First-principles data

* PbNb2O6 (lead metaniobate) in C2/c: r²SCAN+rVV10 E_form -2.65 eV per atom
* GaSn3Sr4 in Amm2: DFT (r2SCAN) E_form -0.75 eV per atom
* BiLi3O4 in Pmn2_1: DFT (r2SCAN) E_form -1.64 eV per atom
* Ni3Sn5Y2 in Cmc2_1: DFT (r2SCAN) E_form -0.48 eV per atom
* O5TaV in P2_12_12_1: r²SCAN+rVV10 E_form -2.83 eV per atom
* Ti3NbIn2N2 in P3m1: DFT-PBEsol E_form -1.10 eV per atom
* FOTm in P2_1/c: DFT (r2SCAN) E_form -4.31 eV per atom
* O12P2STi2 in Pc: r²SCAN+rVV10 E_form -2.55 eV per atom
* C2Hf3O in C2/m: DFT (r2SCAN) E_form -1.68 eV per atom
* Ba8Ta7O24 in P3m1: DFT (r2SCAN) E_form -3.22 eV per atom
* Ca2As in R-3m: rev-vdW-DF2 E_form -0.88 eV per atom
* O10Sr2W3 in C2/m: r²SCANh E_form -2.61 eV per atom
* Al2PrSi2 in P-3m1: DFT (r2SCAN) E_form -0.43 eV per atom
* AlGaI4 in Pnna: hybrid DFT (HSE06) E_form -0.68 eV per atom
* Al2Cu3Pd4 in I4/mmm: DFT (r2SCAN) E_form -0.54 eV per atom
* Bi2In2S5 in P-3m1: r²SCAN+rVV10 E_form -0.48 eV per atom